{"compound": "Rb₂SnTe₅", "space_group": "No. 140", "method": "r2SCAN+SOC", "valence spin splitting [meV]": 0.00, "valence spin splitting coefficient α [eV Å]": 0.00, "conduction spin splitting [meV]": 0.00, "conduction spin splitting coefficient α [eV Å]": 0.00}
{"compound": "monoclinic AlNbO₄", "space_group": "No. 12", "method": "r2SCAN", "elastic constant (C11) [GPa]": 305, "elastic constant (C12) [GPa]": 138, "elastic constant (C13) [GPa]": 122, "elastic constant (C22) [GPa]": 355, "elastic constant (C23) [GPa]": 96.4, "elastic constant (C33) [GPa]": 363}
{"compound": "AgSe₂", "space_group": "No. 58", "method": "r2SCAN", "bulk modulus [GPa]": 57}
{"compound": "Ti₂Au₃Al", "space_group": "No. 10", "method": "r2SCAN", "electrons per atom (filled shells, Ti 3d)": 2.9, "band centre from the Fermi level (filled shells, Ti 3d) [eV]": -1.84, "electrons per atom (filled shells, Au 5d)": 9.6, "band centre from the Fermi level (filled shells, Au 5d) [eV]": -5.46, "electrons per atom (filled shells, Al 3p)": 2.6, "band centre from the Fermi level (filled shells, Al 3p) [eV]": -4.41}
{"compound": "CaCuMgF₆", "space_group": "No. 163", "method": "r2SCAN", "electron density of states mass [m_e]": 19, "effective density of conduction states at 300 K [per cm³]": 2.1e+21, "distance to the next conduction band of its spin [eV]": 0.00, "distance to the conduction bottom of the other spin [eV]": 3.54, "hole density of states mass [m_e]": 15, "effective density of valence states at 300 K [per cm³]": 1.5e+21}
{"compound": "Tl₉ThTe₆", "space_group": "No. 87", "method": "r2SCAN+rVV10", "plasma frequency [eV]": 1.86, "rms Fermi velocity [×10⁵ m/s]": 3.17, "resistivity times mean free path [×10⁻¹⁶ Ω m²]": 48.4, "lowest plasma frequency [eV]": 1.66, "highest plasma frequency [eV]": 2.20, "resistivity times mean free path along best axis [×10⁻¹⁶ Ω m²]": 35.7}
{"compound": "Sc₅AgZn₄", "space_group": "No. 123", "method": "r2SCAN", "mean Bader charge (Sc) [e]": 1.47, "mean Bader charge (Ag) [e]": -1.54, "mean Bader charge (Zn) [e]": -1.45}
{"compound": "CaNiIn₅", "space_group": "No. 123", "method": "r2SCAN", "unscreened plasma energy of free electrons [eV]": 5.58, "least unscreened plasma energy over polarisations [eV]": 4.90, "lowest plasmon [eV]": 11.95, "plasmonic quality −ε1/ε2 at 633 nm": 0.54, "sunlight absorbed by an opaque piece [%]": 29, "daylight through a 10 nm film [%]": 16}